Computed values

Compound	Symmetry	System	Theory	Remark	Result
amorphous In-Ga-Zn oxide (In:Ga:Zn = 1:1:4)	-	Zn atom (neighbours O at 1.97, 2.04, 2.05, 2.13 and 2.36 Å; nearest metal Zn at 2.69 Å), defect-free, quenched sample 4	LAK ΔSCF on r²SCAN geometries	not checked against measurements; a learned potential made the glass	Zn 2p core-level shift (CLS) from the mean Zn binding energy in the pristine film 0.47 eV
tetragonal GeSi₃	P-4m2, tetragonal	molybdenum substitutional on silicon (MoSi), an ordered alloy, on the 1c site with 4 Si neighbours at a mean 2.36 Å	HSE06	-	nearest-neighbour distance d_NN of Mo (neighbour: Si), charge 0 2.44 Å; off-center distance of the Mo dopant, charge state 0 0.05 Å; nearest-neighbour distance d_NN of Mo (neighbour: Si), charge -1 2.40 Å; off-center distance of the Mo dopant, charge state -1 0.05 Å
silicon substituted on the zirconium site at the 180° domain wall on (010) in ferroelectric Pca2_1 ZrO₂	-	with the tetragonal pattern kept and the polar layers in register, charge 0, defect at (0, 0, 0) of the non-polar parent's cell, one defect per 54 Å² of wall, wall moving with oxygen staying in its cation tetrahedron	r²SCAN on r²SCAN+rVV10 geometries	not checked against measurements; the defect partly reverses its neighbours; the wall slides freely from some places	overall migration barrier of the domain wall past the defect in the easier direction 0.876 eV; overall DW propagation barrier across the defect site (harder direction) 0.876 eV
a single Cu adatom on Co(0001) with Ag in a quarter of its top layer	-	-	r²SCAN+rVV10	not checked against measurements; the added element's arrangement is assumed	lowest-barrier direction's hop activation energy 0.438 eV
cubic BAs	F-43m, cubic	shear displacement of 1/6[11-2] across the (111) slip plane, in the glide set, under 3% compressive strain along the plane's normal, counting the work against that constant stress	PBEsol on r²SCAN geometries	not checked against measurements	unstable stacking energy, atoms relaxed only perpendicular to the fault plane 2597 mJ/m²; generalized stacking fault energy (GSFE) at the end of the slip path, relaxed only normal to the fault plane 87.4 mJ/m²
aqueous-phase silicon–oxygen bond scission by H₃PO₄ in silicon oxynitride modeled as the Si(OSiH₃)₂(NH₂)-OSiH₃ cluster	-	3 further explicit waters, etchant at 1 mol/L, associative path	r²SCAN-D4/SMD//B3LYP-D4	this method missed its lab check; the change with temperature is unreliable; probably overstates the barrier, as another protonated group would leave first	log10 of the Eyring rate constant per bond (s⁻¹) at 80 °C and 1 M etchant 5.0; log10 of the Eyring rate constant per bond (s⁻¹) at 160 °C and 1 M etchant 4.9
SiO2 on Si(001) (model 2)	-	O atom (bonded to 2 Si at 1.59 to 1.77 Å with an angle of 157°; 3.6 Å from the defect's centre; 1.9 Å into the amorphous SiO2 from the interface) at an O dangling bond (backed by one Si) (charge -1; 2.6 Å into the amorphous SiO2 from the interface) in a stack	PBEsol ΔSCF on HSE06 geometries	atoms' shifts narrowly missed their lab check; one small model of the interface	core-level shift (CLS) of O 1s from its mean binding energy inside the pristine (defect-free) amorphous SiO₂ -2.18 eV; ΔE_init(O 1s) relative to the mean binding energy inside defect-free a-SiO₂ -1.60 eV; final-state term in ΔE_B(O 1s), taking the interior mean of the defect-free amorphous SiO₂ as zero -0.58 eV
gas-phase dissociative ionization e⁻ + GeF(dmamp) → Ge(dmamp) + F⁺ + 2 e⁻	-	dmamp: 1-dimethylamino-2-methyl-2-propoxo	B2GP-PLYP-D3(BJ)//ωB97X-D3(BJ)	not checked against measurements	thermochemical threshold E_th(0 K) 23.09 eV
Ta(HBr)(NH₂)Br(ads) → Ta(NH₂)Br(ads) + HBr(ads) on ε-TaN(10-11) (N termination)	-	-	harmonic transition-state theory on r²SCAN+rVV10//rev-vdW-DF2	the same calculation in rev-vdW-DF2 missed its lab check on barriers	log10 of the rate constant of the forward reaction in s⁻¹ at 200 °C 11.6; log10 of the rate constant of the forward reaction in s⁻¹ at 300 °C 11.7; log10 of the rate constant of the forward reaction in s⁻¹ at 400 °C 11.9; log10 of the site-normalized backward rate constant in s⁻¹ at unit coverages, 300 °C 7.6
α-quartz SiO2	P3221	Se on O's site, in its lowest form at each charge	DD-r²SCAN	not checked against measurements	P_min (q = 0), lowest principal value of the elastic dipole tensor P_ij (P > 0 for expansion) 2.9 eV; P_2 (q = 0), elastic dipole tensor eigenvalue with P_1 ≤ P_2 ≤ P_3 (positive for expansion) 5.2 eV; maximum eigenvalue of the elastic dipole tensor P_ij for q = 0 (positive = expansive) 13.0 eV
gas-phase dissociative ionization e⁻ + AlCl(NEt2) → AlCl⁺ + NEt2 + 2 e⁻	-	-	CCSD(T)//ωB97X-D3(BJ)	not checked against measurements	thermochemical threshold E_th(0 K) 11.13 eV
6-atom Ru cluster on the TiN(111) surface terminated with a monolayer of O substituting for the next N layer	-	lowest form found, unreacted with the surface	RPBE	the same calculation in r2SCAN+rVV10 missed its lab check; rests on an intact structure that is metastable against reacting with the surface; an idealized termination	energy cost of dividing into two surface-bound clusters with 4 and 2 atoms 5.25 eV
gas-phase reaction AlHMe2 + HF → AlHMeF + CH4	-	-	ωB97M-V//PBE0-D3(BJ)	-	ΔH(298 K) of reaction -191.8 kJ/mol; Gibbs free energy change of the reaction at 298 K and 1 bar -190 kJ/mol; Gibbs free energy change of the reaction at 500 K and 1 bar -189 kJ/mol; Gibbs free energy change of the reaction at 700 K and 1 bar -187 kJ/mol
the gas-phase dissociative ionization e⁻ + In(NCO)3 → In(NCO)2⁺ + NCO + 2 e⁻	-	-	ωB97M-V//ωB97X-D3(BJ)	not checked against measurements	thermochemical threshold E_th(0 K) 11.62 eV
H-covered 2×2 GaN(0001) with adsorbed N adatoms	-	neutral Be atom on Ga's site, 1.05 nm² cell	rev-vdW-DF2//r²SCAN+rVV10	r2SCAN+rVV10 missed its lab check; includes a rearrangement of the surface; may include the trapping of the dopant's carrier; the polar slab has an unscreened field	segregation energy from the fifth atomic layer to the top atomic layer (a site that bears an adatom) (negative if favourable) -0.36 eV; third-atomic-layer segregation energy referenced to the fifth atomic layer (negative if exothermic) -0.39 eV
complexation reaction [SiO₂(OH)₂]²⁻ + C₂H₂O₄ = [Si(C₂O₄)(OH)₄]²⁻ in water	-	ligand, in any protonation state: oxalate	ωB97M-V/SMD//B3LYP-D4 with 12 explicit outer waters plus a DLPNO-CCSD(T) correction found without them	not checked against measurements, and ωB97M-V/SMD's mean absolute error on binding constants is 1.8 log units	log K_eq at 25 °C 8.4
the gas-phase ligand exchange SiF4 + Al(CH3)3 → SiF3CH3 + Al(CH3)2F	-	-	PBE0-D3(BJ)//ωB97X-D3(BJ)	not checked against measurements	molar reaction enthalpy Δ_rH at T = 298 K -73.1 kJ/mol
amorphous carbon-doped silicon oxide (SiCOH) with a methyl/Si molar ratio of one third (represented by Si₃₀C₁₀O₅₅H₃₀)	-	reaction Si-CH3 + H2 → Si-H + CH4 of one molecule with one Si-CH3 bond, at one 1.83 Å bond picked as typical, with the attacked Si bonded to 3 O and 1 C, and the leaving C to 3 H and 1 Si at angles of 109°, 111° and 113° to the bond	r²SCAN+rVV10	not checked against measurements; the glass is a bond-switching model	energy of the pre-reaction complex relative to the gas-phase molecule and the bare glass -0.07 eV
the gas-phase reaction InH2(OSiMe3) → InH + SiMe3(OH)	-	-	PBE0-D3(BJ)	not checked against measurements	ΔH^‡(298 K), single step 175.2 kJ/mol; S_TS − S_reactants at 298 K and 1 bar, single step 9 J/(mol K)
wurtzite AlN	-	nitrogen-on-aluminum antisite defect (NAl), charge +1, spin 1/2, about Cs symmetry, nucleus: N with 3 Al at 1.81 to 1.82 Å, 2.53 Å from the atom with the most spin	HSE06	-	¹⁴N principal hyperfine coupling constant (smallest in magnitude) 8.51 MHz; principal component of A(¹⁴N) with the second-largest magnitude 8.53 MHz; largest-magnitude principal component of the nitrogen-14 hyperfine interaction 23.0 MHz; part of the ¹⁴N hyperfine constant a_iso due to core-electron spin polarization -4.44 MHz
H₂S on the clean SrO-terminated tetragonal SrTiO₃(001) surface	-	coverage 0.83 per nm², intact	HSE06-D3//r²SCAN+rVV10	not checked against measurements; the real surface's reconstruction is left out; at best metastable, as a reacted form is lower in r2SCAN+rVV10	binding energy to the surface (negative if bound) -0.55 eV
gaseous NiCl2(OMe2)	-	-	PBE0-D3(BJ)	-	Ni-L bond length (L bound through Cl) 2.122 Å; Ni-L bond length (L bound through O) 2.020 Å; partial charge on the central Ni from IAO population analysis 1.20 e; net atomic charge of the central nickel atom by Bader partitioning 1.15 e
neutral loss of NCO on electron ionization of gaseous Ga(NCO)₂ (products: Ga(NCO)⁺ + NCO + 2 e⁻)	-	-	r²SCAN-D4//ωB97X-D3(BJ)	not checked against measurements	thermochemical threshold E_th(0 K) 11.85 eV
amorphous Al₂O₃ surface with an OH density of 7.2 nm⁻²	-	reaction Ru(tmm)(CO)3 → Ru(tmm)(CO)2* + CO (Ru(tmm)(CO)3 = tricarbonyl(trimethylenemethane)ruthenium) at a full inhibitor layer of acetylacetone (enol) (bound by Hacac + OH* → C5H7O2* + H2O; 3.6 per nm²), 1.11 nm² cell, gas at 10 Pa	transition-state theory on r²SCAN+rVV10	not checked against measurements; a higher saddle may lie on the way; a surface atom is drawn up, over an unknown barrier; an unconfirmed saddle; one patch of a glass that a learned potential made; the slab has a lower form; with estimated vibrations	log10 of the net rate per site in s⁻¹ at 150 °C, for this reaction in the absence of competing ones -27.3; log10 of the net rate per site in s⁻¹ at 250 °C, for this reaction in the absence of competing ones -22.1; log10 of the net rate per site in s⁻¹ at 350 °C, for this reaction in the absence of competing ones -18.6